Computed values

1. rhombohedral Au2CuSn4 in No. 166, keeping the Au2AgSn4 lattice: r²SCAN calculated energy band gap 0.00 eV
2. monoclinic AlAs3In2 in No. 8: mBJ calculated energy band gap 1.23 eV
3. rhombohedral Hg3STe3Zn in No. 160, shear strain of +3.6% between the [11-20] and [0001] directions: evGW@r2SCAN calculated energy band gap 0.39 eV
4. Ti6W5Al in Immm: GGA-PBEsol calculated energy band gap 0.00 eV